Calculated properties

PtIrBaO6 (#149), +1% biaxial strain in the (0001) plane by DFT (PBEsol) → density of states within about 0.2 eV of the Fermi level 0.718 states/eV per atom, spin polarisation near the Fermi level 10.16 %, largest spin moment on one atom 0.647 μB
SnSi5Ge6 (P3m1) by sX-LDA → computed band gap 0.00 eV
InCoTiHf (#99) by SOGGA → magnetic moment 0.09 μB/atom
Co2FeGe (#123) by MACE-MPA-0 (machine-learned potential) → lowest optical phonon at the zone centre (negative if imaginary) 141.2 cm⁻¹
TiNi2Si6 (P-3m1) by MACE-MPA-0 (machine-learned potential) → shear modulus (Hill average) 59.82 GPa, Young's modulus (Hill average) 155.9 GPa, elastic constant C11 201.6 GPa, elastic constant C12 99.28 GPa, elastic constant C13 87.10 GPa, elastic constant C33 239.7 GPa
Mg3HgS3Te (#156) by DFT (PBEsol) (remark: doubtful: the gap is so narrow that the bands may be crossed or inverted) → computed band gap 0.03 eV
Mn2Na3AsO6 (#12), on the lattice of Na3Mn2SbO6 by r2SCAN meta-GGA → magnetic moment 0.00 μB/atom
VRb2Br5 (#107), -2.4% uniaxial strain along [001], other dimensions held by mBEEF → magnetic moment 0.25 μB/atom